{"compound": "AlGa3In2Sb6", "space_group": "P3m1, #156", "method": "PET-MAD-S 1.6 (machine-learned potential)", "bulk modulus K [GPa]": 46}